Relaxed structures from a DFT study of Pb on Al's site in Al4Sb3As (P-43m)

They can include metastable forms and reference structures, such as a clean host or a free molecule. Learned potentials proposed many of the starting structures, and made any amorphous part.

A periodic cell (Al23As6PbSb18, charge +1), relaxed in DD-RSH-CAM:
48
Lattice="-6.0351 -6.0351 6.0351 -6.0351 6.0351 6.0351 -6.0351 0 -12.0703" pbc="T T T"
Al -7.523 1.402 -7.446
Sb -8.915 -2.892 -6.194
As -6.013 0.014 -6.027
Sb -9.064 3.02 -6.028
Al -7.441 -1.419 -4.561
Al -10.62 1.445 -4.585
Al -4.571 1.458 -4.581
Pb -10.582 -4.517 -4.542
Sb -9.053 0 -3.024
Sb -3.028 -0.018 -3.033
Sb -12.062 3.023 -3.032
Sb -6.023 3.004 -3.008
Sb -12.226 -2.883 -2.878
Al -13.469 1.401 -1.487
Al -7.482 1.441 -1.451
Al -10.586 -1.413 -1.406
Al -4.588 -1.447 -1.445
Al -10.643 4.545 -1.405
Sb -9.045 -3.019 0.006
As -12.048 0.021 0.027
As -6.036 -0.004 -0.008
Sb -9.041 3 0.011
Al -13.469 -1.489 1.416
Al -7.481 -1.442 1.443
Al -4.601 1.452 1.428
Al -7.481 4.583 1.445
Al -10.601 1.457 1.479
Sb -6.044 -3.015 3.01
Sb -9.048 -0.016 3.021
Sb -3.025 0.012 2.988
Sb -12.063 3.016 3.023
Sb -6.047 3 3
Sb -14.963 -0.133 3.133
Al -7.522 -4.573 4.547
Al -4.624 -1.408 4.544
Al -4.582 4.548 4.549
Al -10.621 -1.447 4.587
Al -7.49 1.446 4.578
Al -13.472 1.468 4.63
As -6.126 5.95 5.943
Sb -9.063 -3.023 6.027
As -6.036 0.014 6.034
Sb -9.068 3 6.022
As -12.054 -0.007 6.054
Al -7.528 -1.412 7.439
Al -10.628 1.458 7.487
Al -7.523 4.55 7.484
Sb -9.07 0.007 9.051

A periodic cell (Al23As6PbSb18, net moment 1 μB), relaxed in DD-RSH-CAM:
48
Lattice="-6.0351 -6.0351 6.0351 -6.0351 6.0351 6.0351 -6.0351 0 -12.0703" pbc="T T T"
Al -7.511 1.435 -7.476
Sb -8.894 -2.855 -6.165
As -6.007 0.037 -6.053
Sb -9.065 3.015 -6.03
Pb -10.653 -4.573 -4.618
Al -7.418 -1.395 -4.574
Al -10.621 1.442 -4.591
Al -4.574 1.467 -4.612
Sb -3.05 -0.024 -3.071
Sb -6.034 -3.015 -3.01
Sb -9.049 -0.001 -3.029
Sb -12.061 3.019 -3.041
Sb -6.017 3.002 -3.022
Sb -12.186 -2.85 -2.86
Al -4.583 -1.456 -1.454
Al -13.478 1.437 -1.464
Al -7.486 1.448 -1.463
Al -10.585 -1.395 -1.388
Al -10.627 4.564 -1.431
Sb -9.026 -3.01 0.005
As -12.055 0.031 0.038
As -6.037 -0.008 -0.028
Sb -9.061 2.991 0.002
Al -13.485 -1.474 1.433
Al -4.587 1.431 1.397
Al -7.489 4.558 1.438
Al -7.471 -1.439 1.451
Al -10.611 1.458 1.487
Sb -6.041 -3.019 3.022
Sb -9.049 -0.012 3.026
Sb -3.014 0.007 2.97
Sb -6.043 2.96 2.967
Sb -14.952 -0.103 3.141
Al -7.537 -4.612 4.52
Al -4.591 4.512 4.514
Al -10.614 -1.458 4.59
Al -4.591 -1.414 4.55
Al -7.481 1.44 4.583
Al -13.464 1.455 4.635
As -6.214 5.83 5.835
Sb -9.039 -3.029 6.02
As -6.033 0 6.031
Sb -9.098 2.962 6.021
As -12.055 -0.028 6.066
Al -7.512 -1.419 7.47
Al -10.644 1.432 7.503
Al -7.543 4.513 7.457
Sb -9.065 0.015 9.062

A periodic cell (Al23As6PbSb18, charge -1), relaxed in DD-RSH-CAM:
48
Lattice="-6.0351 -6.0351 6.0351 -6.0351 6.0351 6.0351 -6.0351 0 -12.0703" pbc="T T T"
Al -10.564 -1.402 -7.474
Al -7.487 1.517 -7.485
As -6.013 0.082 -6.057
Sb -8.905 -2.84 -6.047
As -12.057 0.009 -6.014
Sb -9.06 3.043 -6.001
Pb -10.823 -4.68 -4.773
Al -7.405 -1.349 -4.554
Al -10.612 1.464 -4.565
Al -4.598 1.509 -4.624
Al -13.507 -1.406 -4.522
Sb -3.093 0.014 -3.088
Sb -6.035 -2.987 -2.984
Sb -15.093 0.033 -2.958
Sb -9.041 0.032 -2.992
Sb -12.052 3.04 -3.013
Sb -12.078 -2.84 -2.855
Al -4.561 -1.451 -1.438
Al -13.5 1.509 -1.409
Al -7.483 1.481 -1.439
Al -10.601 4.623 -1.437
Al -10.594 -1.348 -1.342
Sb -9.014 -2.967 0.036
As -6.032 -0.006 -0.025
Sb -9.075 3.017 0.018
As -12.076 0.068 0.079
Al -4.572 1.418 1.389
Al -13.525 -1.413 1.503
Al -7.45 -1.423 1.495
Al -10.62 1.483 1.513
Al -7.503 4.562 1.478
Sb -12.053 -2.996 3.036
Sb -2.991 0.036 2.989
Sb -6.028 2.93 2.953
Sb -6.018 -3.002 3.073
Sb -15.005 0.027 3.128
Sb -9.045 0.013 3.051
Al -7.565 -4.615 4.511
Al -4.597 4.489 4.507
Al -10.594 -1.449 4.623
Al -7.473 1.459 4.616
Al -13.477 1.475 4.653
As -6.466 5.577 5.606
Sb -9.006 -3.006 6.06
As -12.075 -0.039 6.09
Sb -9.139 2.927 6.066
Al -10.673 1.4 7.542
Al -7.574 4.486 7.476
